Computed values

formula, space group, case, method, remark, result
single Mg adatom at a densely packed step edge of Au(100), -, -, r2SCAN+rVV10, this method missed its lab check on barriers, "upper-terrace surface diffusion activation energy, hop mechanism 0.709 eV; hopping activation energy along the base of the step 0.437 eV; downhill hopping barrier across the step, from the upper edge 0.913 eV; Ehrlich–Schwöbel barrier via hopping (saddle-point energy at the step minus that on the terrace) 0.284 eV; exchange barrier for interlayer transport down the step, measured from the upper-edge site 0.325 eV; step-edge (Ehrlich–Schwoebel) barrier for interlayer exchange, descent saddle minus terrace saddle -0.303 eV"
reaction [Ge(C2O4)2(OH)2]²⁻ + C2H2O4 ⇌ [Ge(C2O4)3]²⁻ + 2 H2O in aqueous solution, -, "ligand, in any protonation state: oxalate", ωB97M-V/SMD//B3LYP-D4 with no outer waters, "not checked against measurements, and ωB97M-V/SMD's mean absolute error on binding constants is 9.3 log units", logarithm of the equilibrium constant (log_10 K) at 25 °C 8.6; standard reaction free energy ΔG° at 25 °C -49.2 kJ mol⁻¹
a-InGaZnO4 (cooling rate 270 K/ps), -, "Zn atom (bonded to 4 O; 2.54 Å from the defect) at interstitial H (charge +1; as a hydroxyl; nearest metals Ga at 2.4 Å, Zn at 2.5 Å, Ga at 3.2 Å, Ga at 3.3 Å and In at 3.4 Å)", HSE06 on r2SCAN geometries, such values missed their lab check; a learned potential made the glass, ⁶⁷Zn quadrupole coupling C_Q (eQV_zz/h) -24.1 MHz
gaseous SbH2(NHtBu), -, name: (tert-butylamido)dihydridoantimony, CCSD(T)//ωB97X-D3(BJ), not checked against measurements; the ion is at best metastable, first adiabatic ionization energy 7.86 eV; adiabatic electron affinity -0.28 eV; anion VDE 0.82 eV
N2H4 on Ru(10-15) in the presence of preadsorbed acac (1.8 ligands/nm²), -, "1.69 nm² cell, acac: acetylacetonate", rev-vdW-DF2, this method missed its lab check on clean surfaces; the clean surface's cell may differ in width, adsorption energy relative to that on the clean surface (positive = destabilized) -0.51 eV
"hydroxylated α-cristobalite SiO2(101) (single silanols, 4.9 OH/nm²)", -, "loss peak (mostly the O-H stretch of hydrogen-bonded OH bonded to La and Si; the lower in wavenumber of 2 such) in the infrared difference spectrum (after less before, reacting groups only, field normal to the surface, 20 cm-1 line width) of the step La-O-H* + Hf(NMe2)4 → La-O-Hf(NMe2)3* + HNMe2 (earlier: LaCp3 binds at O-H and loses Cp as CpH, then H2O replaces the grafted group's Cp with OH, releasing CpH (twice)), cell area 1.6 nm²", r2SCAN+rVV10, "such values missed their lab check in r2SCAN+rVV10; other bonds also changed, which the equation doesn't show; the product may have lower forms", harm. freq. 2982 cm^-1
HCN on Ir(100), -, -, r2SCAN+rVV10//rev-vdW-DF2, the same calculation in rev-vdW-DF2 missed its lab check, ΔE_ads (negative for stable adsorption) -2.52 eV; E_f [CH4(g)/NH3(g)/H2(g) reference] 1.07 eV
gaseous Pt(NH2)3F3, -, -, ωB97X-D3(BJ), spin-contaminated, electric dipole magnitude 3.74 D
Sb2Te3, -, "recoiling Te atom, tetradymite structure, site with 3 Sb neighbours, 140 atoms, T = 0 K, r2SCAN+rVV10 lattice, knock-on along [0.68 -1 0.32 0.05] at 28° to the closest bond direction, path passing 1.2 Å from the Te atom 4.1 Å ahead, one run, E_PKA = 18.8 eV", PBEsol on r2SCAN geometries, not checked against measurements, trajectory's peak potential energy above that of the defect-free crystal 10.59 eV
amorphous oxide with a metal composition of In:Ga:Zn = 2:1:3, -, "O atom (neighbours In at 2.15 Å (which has 6 O), In at 2.15 Å (6 O), In at 2.18 Å (5 O), In at 2.19 Å (5 O); 2.98 Å from the defect) at an O vacancy holding one H (charge +1; as H on metal; the missing O was bonded to 2 In and 2 Zn; nearest metals Zn at 2.0 Å, In at 2.3 Å, In at 2.3 Å, Zn at 3.0 Å and Zn at 3.1 Å)", HSE06 on r2SCAN geometries, such values missed their lab check; a learned potential made the glass, oxygen-17 quadrupolar coupling C_Q 2.03 MHz; η (EFG) 0.71
C-type Sc2O3, -, "Al-Zr pair (Al_Sc–Zr_Sc), charge +1, on the Sc site with 6 O at 2.12 Å and the Sc site with 6 O at 2.08 to 2.16 Å, atom: Al with 6 O at 1.94 to 2.01 Å, part of the defect", HSE06 ΔSCF on r2SCAN geometries, "such values missed their lab check, which had only other elements", Al 2p core-level binding energy shift relative to substitutional Al on the Sc site in charge state 0 0.25 eV
β-Ga2O3, C2/m, "Hf-Zn pair (Hf_Ga–Zn_Ga), charge +1, spin 1/2, on the Ga site with 4 O at a mean 1.84 Å and the Ga site with 6 O at a mean 2.00 Å, about C1 symmetry, nucleus: Hf with 6 O at 1.97 to 2.18 Å, part of the defect, 4.7 Å from the atom with the most spin", PBEsol on HSE06 geometries, -, spin-up minus spin-down electron count in the atom's Voronoi cell 0.000 electrons
reaction Rh(EtCp)(cod)* → Rh(cyclo[C(CHCH3)CHCHCHCH])(cod)* + H* on Rh(100), -, "cod: 1,5-cyclooctadiene", harmonic transition-state theory on rev-vdW-DF2, "this method missed its lab check on barriers; an adsorbate's ring lies on the surface, and has nearly left its metal", "log10 of the site-normalized backward rate constant in s⁻¹ at unit coverages, 300 °C -6.9"
H-covered Si(110) with one adatom bound to each topmost Si, -, "etch step (*Si)(*SiH)2SiH + F(g) → (*Si)(*SiH)2Si• + HF(g) (F• taking H), 1.25 nm² surface cell", r2SCAN+rVV10, "its k-points omit Γ, so the gap may be too wide", "pre-reaction highest occupied energy level of the slab with respect to vacuum -5.31 eV; lowest unoccupied level of the slab relative to the vacuum level before reaction -3.23 eV; slab HOMO energy vs. vacuum after reaction, with any gas-phase product removed -5.07 eV; position of the slab's lowest empty electronic level after the step and loss of any gaseous product (vacuum level set to zero) -3.86 eV"
GaAs, F-43m, "ordered alloy with P on 1 of 8 As sites, cell formula Ga8As7P, SG F-43m, charge 0, shear plane (111), shear direction [11-2], other σ_ij = 0", r2SCAN meta-GGA, -, stored elastic energy under 21% shear deformation 98.9 meV/atom; stored elastic energy under 24.5% shear deformation 128.7 meV/atom; stored elastic energy under 28% shear deformation 160.4 meV/atom; stored elastic energy under 31.5% shear deformation 193.1 meV/atom; stored elastic energy under 35% shear deformation 226.5 meV/atom; stored elastic energy under 38.5% shear deformation 259.8 meV/atom
aqueous cleavage of the Si-Si bond of Si(OSiH3)2(SiH3)-SiH3 (a cluster model of silicon under its native oxide) by F⁻, -, "with 3 extra explicit water molecules and 1 M etchant, via an associative route", r2SCAN-D4/SMD//B3LYP-D4, "this method missed its lab check; in ωB97M-V/SMD it lies below a neighboring minimum, so is no barrier from that side", "fourth transition-state free energy with respect to infinitely separated reactants (hydrogen transfer, 25 °C) 43.3 kJ mol⁻¹"